formula  space group  method  result  observed
hexagonal gallium monosulfide  -  HSE  calculated least direct gap 2.46 eV  smallest direct gap = 2.8 eV (298 K, approximate one-photon absorption edge)
Sc2(CN2)3  R-3c  HSE  calculated least direct gap 4.71 eV  -
orthorhombic bismuth indate  Pna2_1  HSE  calculated least direct gap 4.31 eV; calculated band gap with spin-orbit coupling 3.75 eV  -
CuRh(SO4)2  C2/m  HSE  calculated least direct gap 2.13 eV; calculated band gap with spin-orbit coupling 2.08 eV; density 3.76 g/cm³; energy above competing phases 36 meV/atom  -